Computed values

Formula	Space group	Theory	Mean electron mass [m_e]
CsRbCd$_2$P$_2$	P4mm	PBEsol	0.26